Relaxed structures from a DFT study of the reaction NH3(g) + CH3* → NH2* + CH4(g) (exchange with a surface group; the molecule's H atom bonds to the surface group's C atom, and the rest of the molecule stays on the surface) at a surface Ga atom on otherwise clean GaN(10-10), with one Al atom in the nearest like top site that isn't bonded to the site

They can include metastable forms and reference structures, such as a clean host or a free molecule. Learned potentials proposed many of the starting structures, and made any amorphous part.

A slab (AlCGa47H23N49), relaxed in r2SCAN+rVV10 with the first 48 atoms held:
121
Lattice="12.7076 0 0 0 10.3482 0 0 0 25" pbc="T T F"
H 0 4.658 6
H 3.177 4.658 6
H 6.354 4.658 6
H 9.531 4.658 6
H 0 9.832 6
H 3.177 9.832 6
H 6.354 9.832 6
H 9.531 9.832 6
H 0 2.281 6.529
H 3.177 2.281 6.529
H 6.354 2.281 6.529
H 9.531 2.281 6.529
H 0 7.455 6.529
H 3.177 7.455 6.529
H 6.354 7.455 6.529
H 9.531 7.455 6.529
Ga 0 0 7.483
Ga 3.177 0 7.483
Ga 6.354 0 7.483
Ga 9.531 0 7.483
N 0 1.949 7.483
N 3.177 1.949 7.483
N 6.354 1.949 7.483
N 9.531 1.949 7.483
Ga 0 5.174 7.483
Ga 3.177 5.174 7.483
Ga 6.354 5.174 7.483
Ga 9.531 5.174 7.483
N 0 7.123 7.483
N 3.177 7.123 7.483
N 6.354 7.123 7.483
N 9.531 7.123 7.483
Ga 1.589 2.587 8.4
Ga 4.765 2.587 8.4
Ga 7.942 2.587 8.4
Ga 11.119 2.587 8.4
N 1.589 4.536 8.4
N 4.765 4.536 8.4
N 7.942 4.536 8.4
N 11.119 4.536 8.4
Ga 1.589 7.761 8.4
Ga 4.765 7.761 8.4
Ga 7.942 7.761 8.4
Ga 11.119 7.761 8.4
N 1.589 9.71 8.4
N 4.765 9.71 8.4
N 7.942 9.71 8.4
N 11.119 9.71 8.4
N 1.599 1.93 10.22
N 4.755 1.926 10.217
N 7.933 1.931 10.223
N 11.129 1.929 10.225
Ga 1.588 5.123 10.243
Ga 4.762 5.135 10.233
Ga 7.944 5.127 10.243
Ga 11.122 5.128 10.249
N 1.589 7.092 10.218
N 4.766 7.1 10.22
N 7.942 7.094 10.221
N 11.118 7.096 10.221
Ga 1.588 10.322 10.237
Ga 4.764 10.317 10.242
Ga 7.943 10.317 10.244
Ga 11.12 10.314 10.243
Ga 0.025 2.587 11.13
Ga 6.324 2.568 11.136
Ga 9.529 2.583 11.1
Ga 0.001 7.752 11.104
Ga 3.173 7.762 11.097
Ga 6.356 7.771 11.095
Ga 9.532 7.761 11.104
Ga 3.184 2.571 11.173
N 0.003 4.526 11.165
N 3.19 4.519 11.156
N 6.342 4.516 11.157
N 9.528 4.522 11.168
N 0.004 9.691 11.159
N 3.171 9.695 11.158
N 6.354 9.701 11.16
N 9.532 9.697 11.164
N 0.039 1.924 13.004
N 3.156 1.947 13.015
N 6.328 1.928 12.993
N 9.531 1.906 12.993
Ga 3.107 5.096 13.026
Ga 6.387 5.125 13.016
N 0.007 7.071 13
N 3.169 7.062 12.993
N 6.354 7.072 12.99
N 9.532 7.079 13
Ga 3.178 0.002 13.051
Ga 0.033 5.104 13.1
Ga 9.536 5.128 13.094
Ga 6.356 10.333 13.079
Ga 9.532 10.31 13.086
Ga 12.701 10.324 13.053
Ga 7.926 2.715 13.616
Ga 11.135 2.72 13.603
Ga 1.59 7.903 13.623
Ga 4.759 7.912 13.585
Ga 7.941 7.906 13.625
Ga 11.126 7.901 13.626
Al 1.599 2.631 13.82
N 1.597 4.433 13.882
N 4.762 4.502 13.852
N 7.934 4.513 13.896
N 11.126 4.509 13.894
N 1.59 9.699 13.908
N 4.757 9.691 13.863
N 7.939 9.695 13.893
N 11.128 9.694 13.894
Ga 4.75 2.526 14.012
H 4.766 4.822 14.82
H 1.553 0.665 15.265
N 1.571 1.674 15.554
C 4.845 2.06 15.927
H 4.508 1.037 16.102
H 2.408 1.824 16.112
H 0.768 1.862 16.145
H 5.886 2.11 16.261
H 4.283 2.758 16.557

A slab (AlCGa47H23N49), relaxed in r2SCAN+rVV10 with the first 48 atoms held:
121
Lattice="12.7076 0 0 0 10.3482 0 0 0 25" pbc="T T F"
H 0 4.658 6
H 3.177 4.658 6
H 6.354 4.658 6
H 9.531 4.658 6
H 0 9.832 6
H 3.177 9.832 6
H 6.354 9.832 6
H 9.531 9.832 6
H 0 2.281 6.529
H 3.177 2.281 6.529
H 6.354 2.281 6.529
H 9.531 2.281 6.529
H 0 7.455 6.529
H 3.177 7.455 6.529
H 6.354 7.455 6.529
H 9.531 7.455 6.529
Ga 0 0 7.483
Ga 3.177 0 7.483
Ga 6.354 0 7.483
Ga 9.531 0 7.483
N 0 1.949 7.483
N 3.177 1.949 7.483
N 6.354 1.949 7.483
N 9.531 1.949 7.483
Ga 0 5.174 7.483
Ga 3.177 5.174 7.483
Ga 6.354 5.174 7.483
Ga 9.531 5.174 7.483
N 0 7.123 7.483
N 3.177 7.123 7.483
N 6.354 7.123 7.483
N 9.531 7.123 7.483
Ga 1.589 2.587 8.4
Ga 4.765 2.587 8.4
Ga 7.942 2.587 8.4
Ga 11.119 2.587 8.4
N 1.589 4.536 8.4
N 4.765 4.536 8.4
N 7.942 4.536 8.4
N 11.119 4.536 8.4
Ga 1.589 7.761 8.4
Ga 4.765 7.761 8.4
Ga 7.942 7.761 8.4
Ga 11.119 7.761 8.4
N 1.589 9.71 8.4
N 4.765 9.71 8.4
N 7.942 9.71 8.4
N 11.119 9.71 8.4
N 1.599 1.93 10.22
N 4.754 1.926 10.217
N 7.932 1.931 10.223
N 11.129 1.929 10.225
Ga 1.588 5.123 10.243
Ga 4.762 5.135 10.233
Ga 7.944 5.127 10.243
Ga 11.122 5.128 10.25
N 1.589 7.092 10.218
N 4.766 7.1 10.22
N 7.942 7.094 10.221
N 11.118 7.096 10.221
Ga 1.588 10.322 10.237
Ga 4.764 10.317 10.242
Ga 7.943 10.317 10.244
Ga 11.12 10.314 10.244
Ga 0.025 2.587 11.13
Ga 6.324 2.568 11.137
Ga 9.529 2.583 11.1
Ga 0.001 7.752 11.104
Ga 3.173 7.762 11.097
Ga 6.356 7.771 11.095
Ga 9.532 7.761 11.104
Ga 3.184 2.571 11.173
N 0.003 4.526 11.165
N 3.19 4.519 11.155
N 6.342 4.516 11.157
N 9.528 4.522 11.169
N 0.004 9.691 11.159
N 3.171 9.696 11.158
N 6.354 9.701 11.16
N 9.532 9.697 11.164
N 0.039 1.925 13.004
N 3.156 1.947 13.016
N 6.328 1.928 12.993
N 9.53 1.907 12.993
Ga 3.107 5.097 13.026
Ga 6.387 5.126 13.017
N 0.007 7.071 13
N 3.169 7.063 12.992
N 6.354 7.073 12.99
N 9.532 7.079 13
Ga 3.178 0.002 13.052
Ga 0.033 5.104 13.101
Ga 9.536 5.128 13.095
Ga 6.356 10.334 13.08
Ga 9.532 10.31 13.087
Ga 12.701 10.324 13.053
Ga 7.926 2.715 13.617
Ga 11.134 2.72 13.602
Ga 1.59 7.903 13.623
Ga 4.758 7.912 13.585
Ga 7.941 7.906 13.625
Ga 11.126 7.901 13.626
Al 1.599 2.632 13.82
N 1.597 4.433 13.882
N 4.762 4.504 13.851
N 7.933 4.513 13.896
N 11.126 4.509 13.894
N 1.59 9.699 13.908
N 4.757 9.691 13.863
N 7.939 9.695 13.892
N 11.128 9.695 13.894
Ga 4.75 2.528 14.013
H 4.765 4.824 14.82
H 1.555 0.668 15.272
N 1.567 1.679 15.555
C 4.843 2.062 15.928
H 4.524 1.031 16.095
H 2.395 1.837 16.124
H 0.754 1.865 16.134
H 5.879 2.132 16.271
H 4.263 2.747 16.554

A slab (AlCGa47H23N49), relaxed in r2SCAN+rVV10 with the first 48 atoms held:
121
Lattice="12.7076 0 0 0 10.3482 0 0 0 25" pbc="T T F"
H 0 4.658 6
H 3.177 4.658 6
H 6.354 4.658 6
H 9.531 4.658 6
H 0 9.832 6
H 3.177 9.832 6
H 6.354 9.832 6
H 9.531 9.832 6
H 0 2.281 6.529
H 3.177 2.281 6.529
H 6.354 2.281 6.529
H 9.531 2.281 6.529
H 0 7.455 6.529
H 3.177 7.455 6.529
H 6.354 7.455 6.529
H 9.531 7.455 6.529
Ga 0 0 7.483
Ga 3.177 0 7.483
Ga 6.354 0 7.483
Ga 9.531 0 7.483
N 0 1.949 7.483
N 3.177 1.949 7.483
N 6.354 1.949 7.483
N 9.531 1.949 7.483
Ga 0 5.174 7.483
Ga 3.177 5.174 7.483
Ga 6.354 5.174 7.483
Ga 9.531 5.174 7.483
N 0 7.123 7.483
N 3.177 7.123 7.483
N 6.354 7.123 7.483
N 9.531 7.123 7.483
Ga 1.589 2.587 8.4
Ga 4.765 2.587 8.4
Ga 7.942 2.587 8.4
Ga 11.119 2.587 8.4
N 1.589 4.536 8.4
N 4.765 4.536 8.4
N 7.942 4.536 8.4
N 11.119 4.536 8.4
Ga 1.589 7.761 8.4
Ga 4.765 7.761 8.4
Ga 7.942 7.761 8.4
Ga 11.119 7.761 8.4
N 1.589 9.71 8.4
N 4.765 9.71 8.4
N 7.942 9.71 8.4
N 11.119 9.71 8.4
N 1.599 1.93 10.22
N 4.754 1.926 10.217
N 7.933 1.931 10.223
N 11.129 1.929 10.225
Ga 1.588 5.123 10.243
Ga 4.762 5.135 10.233
Ga 7.944 5.127 10.243
Ga 11.122 5.128 10.25
N 1.589 7.092 10.218
N 4.766 7.1 10.22
N 7.942 7.094 10.221
N 11.119 7.096 10.221
Ga 1.588 10.322 10.237
Ga 4.764 10.317 10.242
Ga 7.943 10.317 10.244
Ga 11.12 10.314 10.244
Ga 0.025 2.587 11.13
Ga 6.324 2.568 11.136
Ga 9.529 2.583 11.1
Ga 0.001 7.752 11.104
Ga 3.173 7.762 11.097
Ga 6.356 7.771 11.095
Ga 9.532 7.761 11.104
Ga 3.184 2.571 11.174
N 0.003 4.526 11.165
N 3.19 4.519 11.155
N 6.342 4.516 11.157
N 9.528 4.522 11.169
N 0.004 9.691 11.159
N 3.171 9.696 11.159
N 6.354 9.701 11.16
N 9.532 9.697 11.164
N 0.039 1.925 13.004
N 3.157 1.947 13.016
N 6.328 1.928 12.993
N 9.531 1.907 12.993
Ga 3.107 5.097 13.025
Ga 6.387 5.126 13.016
N 0.007 7.071 13
N 3.169 7.063 12.992
N 6.354 7.073 12.99
N 9.531 7.079 13
Ga 3.178 0.002 13.051
Ga 0.033 5.104 13.101
Ga 9.536 5.128 13.095
Ga 6.356 10.333 13.079
Ga 9.532 10.31 13.087
Ga 12.701 10.324 13.053
Ga 7.926 2.715 13.616
Ga 11.135 2.719 13.604
Ga 1.59 7.903 13.624
Ga 4.758 7.912 13.585
Ga 7.941 7.906 13.625
Ga 11.126 7.9 13.626
Al 1.599 2.632 13.82
N 4.762 4.504 13.849
N 1.597 4.433 13.882
N 7.933 4.513 13.896
N 11.126 4.509 13.894
N 1.589 9.699 13.908
N 4.757 9.692 13.864
N 7.939 9.695 13.893
N 11.128 9.694 13.893
Ga 4.752 2.528 14.011
H 4.765 4.823 14.818
H 1.548 0.668 15.274
N 1.576 1.678 15.555
C 4.853 2.083 15.931
H 4.584 1.041 16.114
H 2.417 1.824 16.108
H 0.779 1.873 16.153
H 5.883 2.215 16.275
H 4.238 2.748 16.545

A slab (AlGa47H19N49), relaxed in r2SCAN+rVV10 with the first 48 atoms held:
116
Lattice="12.7076 0 0 0 10.3482 0 0 0 25" pbc="T T F"
H 0 4.658 6
H 3.177 4.658 6
H 6.354 4.658 6
H 9.531 4.658 6
H 0 9.832 6
H 3.177 9.832 6
H 6.354 9.832 6
H 9.531 9.832 6
H 0 2.281 6.529
H 3.177 2.281 6.529
H 6.354 2.281 6.529
H 9.531 2.281 6.529
H 0 7.455 6.529
H 3.177 7.455 6.529
H 6.354 7.455 6.529
H 9.531 7.455 6.529
Ga 0 0 7.483
Ga 3.177 0 7.483
Ga 6.354 0 7.483
Ga 9.531 0 7.483
N 0 1.949 7.483
N 3.177 1.949 7.483
N 6.354 1.949 7.483
N 9.531 1.949 7.483
Ga 0 5.174 7.483
Ga 3.177 5.174 7.483
Ga 6.354 5.174 7.483
Ga 9.531 5.174 7.483
N 0 7.123 7.483
N 3.177 7.123 7.483
N 6.354 7.123 7.483
N 9.531 7.123 7.483
Ga 1.589 2.587 8.4
Ga 4.765 2.587 8.4
Ga 7.942 2.587 8.4
Ga 11.119 2.587 8.4
N 1.589 4.536 8.4
N 4.765 4.536 8.4
N 7.942 4.536 8.4
N 11.119 4.536 8.4
Ga 1.589 7.761 8.4
Ga 4.765 7.761 8.4
Ga 7.942 7.761 8.4
Ga 11.119 7.761 8.4
N 1.589 9.71 8.4
N 4.765 9.71 8.4
N 7.942 9.71 8.4
N 11.119 9.71 8.4
N 1.571 1.921 10.193
N 4.777 1.922 10.197
N 7.929 1.935 10.247
N 11.137 1.933 10.248
Ga 1.577 5.129 10.239
Ga 4.77 5.141 10.228
Ga 7.945 5.125 10.248
N 1.581 7.092 10.217
N 4.776 7.099 10.218
N 7.94 7.094 10.225
N 11.121 7.094 10.223
Ga 1.579 10.314 10.236
Ga 4.767 10.314 10.235
Ga 7.945 10.317 10.249
Ga 11.125 5.122 10.255
Ga 11.125 10.316 10.252
Ga 3.169 2.582 11.056
Ga 9.537 2.584 11.125
N 3.192 4.529 11.134
Ga 3.174 7.749 11.084
Ga -0.001 7.762 11.116
Ga 6.357 7.774 11.104
Ga 9.534 7.76 11.109
N 3.175 9.671 11.121
Ga 0.042 2.578 11.181
Ga 6.316 2.569 11.159
N 0.005 4.516 11.172
N 6.339 4.514 11.174
N 9.527 4.523 11.175
N 0.003 9.702 11.179
N 6.353 9.709 11.172
N 9.531 9.698 11.168
N 3.135 1.901 12.801
N 9.536 1.913 13.024
Ga 3.1 5.118 13.001
Ga 6.386 5.128 13.034
N 0.01 7.06 13.004
N 3.181 7.068 12.984
N 6.343 7.076 13.007
N 9.531 7.076 13.003
Ga 3.161 10.325 12.992
N 0.107 1.934 13.11
N 6.278 1.935 13.089
Ga 0.041 5.09 13.108
Ga 9.543 5.123 13.101
Ga 0.015 10.335 13.112
Ga 6.348 10.331 13.097
Ga 9.537 10.311 13.094
Ga 1.591 7.903 13.625
Ga 4.752 7.934 13.599
Ga 7.944 7.904 13.63
Ga 11.132 7.894 13.63
Ga 7.923 2.715 13.656
Ga 11.167 2.709 13.66
Ga 4.575 2.542 13.878
Al 1.764 2.628 13.871
N 1.616 4.433 13.871
N 4.75 4.482 13.868
N 7.933 4.517 13.906
N 11.13 4.508 13.898
N 1.614 9.692 13.891
N 4.738 9.72 13.875
N 7.937 9.695 13.893
N 11.127 9.686 13.894
H 4.72 4.803 14.835
N 3.136 2.25 15.339
H 3.172 1.278 15.649
H 3.134 2.824 16.177
